r2SCAN+rVV10 gives TiSn2Se6 (C2/m) an average volume per atom of 25.5 Å^3/atom.